Simulation summary

Electron transport in BaAlTaO5 (C2/c, monoclinic) was studied in HSE06+SOC, where its Seebeck coefficient at 600 K and a carrier concentration of 1e+18 cm⁻³ equals -760 μV/K, its Seebeck coefficient at 600 K and a carrier concentration of 1e+19 cm⁻³ equals -562 μV/K, its Seebeck coefficient at 600 K and a carrier concentration of 1e+20 cm⁻³ equals -363 μV/K and its Seebeck coefficient at 600 K and a carrier concentration of 1e+21 cm⁻³ equals -161 μV/K. Within HSE06+SOC, p-type carriers in Bi2WO4(TeO3)2 (C2/c, monoclinic) is found to have a Seebeck coefficient at 600 K and a carrier concentration of 1e+18 cm⁻³ of 693 μV/K, a Seebeck coefficient at 600 K and a carrier concentration of 1e+19 cm⁻³ of 495 μV/K, a Seebeck coefficient at 600 K and a carrier concentration of 1e+20 cm⁻³ of 300 μV/K and a Seebeck coefficient at 600 K and a carrier concentration of 1e+21 cm⁻³ of 125 μV/K. Electron transport in Sr2Mg(BO3)2 (R-3m, rhombohedral) was studied in r2SCAN+SOC, where its Seebeck coefficient at 600 K and a carrier concentration of 1e+18 cm⁻³ equals -507 μV/K, its Seebeck coefficient at 600 K and a carrier concentration of 1e+19 cm⁻³ equals -311 μV/K and its Seebeck coefficient at 600 K and a carrier concentration of 1e+20 cm⁻³ equals -135 μV/K. Within r2SCAN+SOC, p-type carriers in SrY2GeN4 (Cmcm, orthorhombic) is found to have a Seebeck coefficient at 600 K and a carrier concentration of 1e+18 cm⁻³ of 734 μV/K, a Seebeck coefficient at 600 K and a carrier concentration of 1e+19 cm⁻³ of 536 μV/K, a Seebeck coefficient at 600 K and a carrier concentration of 1e+20 cm⁻³ of 340 μV/K and a Seebeck coefficient at 600 K and a carrier concentration of 1e+21 cm⁻³ of 151 μV/K. Within HSE06+SOC, p-type carriers in barium triflate (C2/c, monoclinic) (remark: The holes are so heavy that they may hop rather than move in bands, which the calculation assumes) is found to have a Seebeck coefficient at 600 K and a carrier concentration of 1e+18 cm⁻³ of 801 μV/K, a Seebeck coefficient at 600 K and a carrier concentration of 1e+19 cm⁻³ of 602 μV/K, a Seebeck coefficient at 600 K and a carrier concentration of 1e+20 cm⁻³ of 404 μV/K and a Seebeck coefficient at 600 K and a carrier concentration of 1e+21 cm⁻³ of 202 μV/K. P-type carriers in Ca2Bi2O5 (P-1, triclinic) was studied in HSE06 hybrid DFT, where its Seebeck coefficient at 600 K and a carrier concentration of 1e+18 cm⁻³ equals 735 μV/K, its Seebeck coefficient at 600 K and a carrier concentration of 1e+19 cm⁻³ equals 537 μV/K, its Seebeck coefficient at 600 K and a carrier concentration of 1e+20 cm⁻³ equals 338 μV/K and its Seebeck coefficient at 600 K and a carrier concentration of 1e+21 cm⁻³ equals 139 μV/K. P-type carriers in GeP2S6 (R3, rhombohedral) was studied in r2SCAN+SOC (remark: The undoped crystal's own electrons and holes change the coefficient by 10 μV/K or more up to 10¹⁸ per cm³ at 900 K, and the second set's often at heavier doping and lower temperature too. Those values hang on the gap, and on giving electrons and holes the same relaxation time. r2SCAN usually makes a gap too narrow. HSE06 gives these bands a gap of 1.79 eV), where its Seebeck coefficient at 600 K and a carrier concentration of 1e+18 cm⁻³ equals 795 μV/K, its Seebeck coefficient at 600 K and a carrier concentration of 1e+19 cm⁻³ equals 597 μV/K, its Seebeck coefficient at 600 K and a carrier concentration of 1e+20 cm⁻³ equals 398 μV/K and its Seebeck coefficient at 600 K and a carrier concentration of 1e+21 cm⁻³ equals 201 μV/K. P-type carriers in BaMgAsF (P4/nmm, tetragonal) was studied in r2SCAN+SOC, where its Seebeck coefficient at 600 K and a carrier concentration of 1e+18 cm⁻³ equals 660 μV/K, its Seebeck coefficient at 600 K and a carrier concentration of 1e+19 cm⁻³ equals 462 μV/K, its Seebeck coefficient at 600 K and a carrier concentration of 1e+20 cm⁻³ equals 270 μV/K and its Seebeck coefficient at 600 K and a carrier concentration of 1e+21 cm⁻³ equals 104 μV/K. Within HSE06+SOC, p-type carriers in Cu2BeSiTe4 (I-42m, tetragonal) is found to have a Seebeck coefficient at 600 K and a carrier concentration of 1e+18 cm⁻³ of 489 μV/K, a Seebeck coefficient at 600 K and a carrier concentration of 1e+19 cm⁻³ of 304 μV/K, a Seebeck coefficient at 600 K and a carrier concentration of 1e+20 cm⁻³ of 156 μV/K and a Seebeck coefficient at 600 K and a carrier concentration of 1e+21 cm⁻³ of 61 μV/K. P-type carriers in Cd4Te3S (Pmm2, orthorhombic) was studied in HSE06+SOC, where its Seebeck coefficient at 600 K and a carrier concentration of 1e+18 cm⁻³ equals 546 μV/K, its Seebeck coefficient at 600 K and a carrier concentration of 1e+19 cm⁻³ equals 351 μV/K, its Seebeck coefficient at 600 K and a carrier concentration of 1e+20 cm⁻³ equals 176 μV/K and its Seebeck coefficient at 600 K and a carrier concentration of 1e+21 cm⁻³ equals 51 μV/K. Electron transport in BaAg2SiSe2S2 (C2, monoclinic) was studied in HSE06+SOC, where its Seebeck coefficient at 600 K and a carrier concentration of 1e+18 cm⁻³ equals -418 μV/K, its Seebeck coefficient at 600 K and a carrier concentration of 1e+19 cm⁻³ equals -229 μV/K and its Seebeck coefficient at 600 K and a carrier concentration of 1e+20 cm⁻³ equals -100 μV/K. Within HSE06+SOC, electron transport in Hf2Ni2GaBi (I-42d, tetragonal) is found to have a Seebeck coefficient at 600 K and a carrier concentration of 1e+18 cm⁻³ of -271 μV/K, a Seebeck coefficient at 600 K and a carrier concentration of 1e+19 cm⁻³ of -375 μV/K, a Seebeck coefficient at 600 K and a carrier concentration of 1e+20 cm⁻³ of -210 μV/K and a Seebeck coefficient at 600 K and a carrier concentration of 1e+21 cm⁻³ of -72 μV/K.